{"formula": "2H-tungsten diselenide", "case": "Arᵢ", "xc": "r2SCAN+rVV10", "shortest Ar–Se separation, defect charge 0 [Å]": 2.76}